## hydroxylated α-Al2O3(0001) slab carrying 15.3 bridging OH groups per square nanometer of surface, Cl atom (bonded to Zr; accepting an H bond from O; one of 4 alike) of intact adsorbed ZrCl4, surface coverage 0.73 nm⁻²
PBEsol ΔSCF on r2SCAN+rVV10 geometries results
remark: not checked against measurements
chemical shift ΔE_b of the chlorine 2p3/2 binding energy relative to chlorine bonded to zirconium in ZrCl4 vapour: -3.84 eV

## bare Ir(111), Cl atom (in Cl3MoO; bonded to Mo, and to Ir of the surface; Cl-Mo 2.51 Å, Cl-surface Ir 2.40 Å) of reacted MoOCl4 (split into Cl3MoO (on Ir) and Cl (on Ir)), coverage 0.98 per nm²
RPBE ΔSCF on r2SCAN+rVV10 geometries results
remark: not checked against measurements; other products may be lower
Cl 2p3/2 BE shift (after adding the work function of the surface without adsorbates, reference: Cl attached to Mo in MoOCl4 vapor): -2.06 eV